tetragonal MoSi2O7 [#128] by r2SCAN+U => volume per atom 16.4 Å³ per atom
triclinic Ti4Sb7Se17 [#1] by r2SCAN+D4 => volume per atom 28.0 Å³ per atom
monoclinic TiSi5O12 [#5] by r2SCAN => volume per atom 13.2 Å³ per atom
Zn8B12O25 [P-43m] by r2SCAN+rVV10 => volume per atom 9.0 Å³ per atom